Calculated properties

In-Ga-Zn oxide (amorphous, 2:1:3 metal atomic ratio), 24 In atoms, melt-quench model no. 3, without defects | r2SCAN meta-GGA (remark: such values missed their lab check, which had only other elements; a learned potential made the glass) | all-site mean magnitude of C_Q (e²qQ/h) for ¹¹⁵In 181 MHz | site-averaged magnitude of the ¹¹⁵In NMR quadrupolar coupling C_Q (8 sites with 5 O in the first coordination shell) 159 MHz | site-averaged magnitude of the ¹¹⁵In NMR quadrupolar coupling C_Q (14 sites with 6 O in the first coordination shell) 195 MHz
In-Ga-Zn oxide (amorphous, 2:1:2 metal atomic ratio), in the absence of defects | LAK on r2SCAN geometries (remark: such values missed their lab check, which had only other elements; a learned potential made the glass) | ensemble average of the mean ¹¹⁵In C_Q magnitude over 7 quenched structures 196 MHz | smallest site-averaged ¹¹⁵In C_Q magnitude among 7 quenched models 187 MHz | maximum over 7 quenched structures of the average absolute quadrupolar coupling C_Q for ¹¹⁵In 209 MHz | 1σ scatter of the mean quadrupole coupling constant magnitude C_Q of ¹¹⁵In over 7 quenched samples 9 MHz
In-Ga-Zn oxide (amorphous, 1:4:1 metal atomic ratio), 12 In atoms, melt-quench model no. 7, without defects | HSE06 on r2SCAN geometries (remark: such values missed their lab check, which had only other elements; a learned potential made the glass) | all-site mean magnitude of C_Q (e²qQ/h) for ¹¹⁵In 192 MHz | site-averaged magnitude of the ¹¹⁵In NMR quadrupolar coupling C_Q (6 sites with 5 O in the first coordination shell) 179 MHz | site-averaged magnitude of the ¹¹⁵In NMR quadrupolar coupling C_Q (6 sites with 6 O in the first coordination shell) 204 MHz
amorphous In-Ga-Zn oxide (In:Ga:Zn = 5:1:6), defect-free | r2SCAN meta-GGA (remark: such values missed their lab check, which had only other elements; a learned potential made the glass) | ensemble average of the mean ¹¹⁵In C_Q magnitude over 7 quenched structures 196 MHz | smallest site-averaged ¹¹⁵In C_Q magnitude among 7 quenched models 183 MHz | maximum over 7 quenched structures of the average absolute quadrupolar coupling C_Q for ¹¹⁵In 220 MHz | 1σ scatter of the mean quadrupole coupling constant magnitude C_Q of ¹¹⁵In over 7 quenched samples 12 MHz
amorphous indium-gallium oxide (3:1 In:Ga), 54 In atoms, melt-quench model no. 8, without defects | r2SCAN meta-GGA (remark: such values missed their lab check, which had only other elements; a learned potential made the glass) | all-site mean magnitude of C_Q (e²qQ/h) for ¹¹⁵In 191 MHz | site-averaged magnitude of the ¹¹⁵In NMR quadrupolar coupling C_Q (18 sites with 5 O in the first coordination shell) 207 MHz | site-averaged magnitude of the ¹¹⁵In NMR quadrupolar coupling C_Q (33 sites with 6 O in the first coordination shell) 183 MHz
amorphous indium-gallium oxide (2:1 In:Ga), 48 In atoms, melt-quench model no. 4, without defects | HSE06 on r2SCAN geometries (remark: such values missed their lab check, which had only other elements; a learned potential made the glass) | all-site mean magnitude of C_Q (e²qQ/h) for ¹¹⁵In 225 MHz | site-averaged magnitude of the ¹¹⁵In NMR quadrupolar coupling C_Q (17 sites with 5 O in the first coordination shell) 262 MHz | site-averaged magnitude of the ¹¹⁵In NMR quadrupolar coupling C_Q (27 sites with 6 O in the first coordination shell) 200 MHz | site-averaged magnitude of the ¹¹⁵In NMR quadrupolar coupling C_Q (4 sites with 7 O in the first coordination shell) 233 MHz
amorphous indium-zinc oxide (1:2 In:Zn), 24 In atoms, melt-quench model no. 7, without defects | r2SCAN meta-GGA (remark: such values missed their lab check, which had only other elements; a learned potential made the glass) | all-site mean magnitude of C_Q (e²qQ/h) for ¹¹⁵In 191 MHz | site-averaged magnitude of the ¹¹⁵In NMR quadrupolar coupling C_Q (8 sites with 5 O in the first coordination shell) 189 MHz | site-averaged magnitude of the ¹¹⁵In NMR quadrupolar coupling C_Q (16 sites with 6 O in the first coordination shell) 192 MHz